According to PET-MAD-S 1.6 (machine-learned potential), monoclinic Sn2Ge2SeTe3 (Cm) has a shear modulus (Hill average) of 18.28 GPa and a Young's modulus (Hill average) of 44.46 GPa.
At the rigid-ion Morse (force field) level, GeSi2O6 (C222) (+0.5% uniaxial strain along [100]) shows an energy relative to the unstrained cell of 0.137 meV/atom and a uniaxial stress, positive in tension of 0.594 GPa.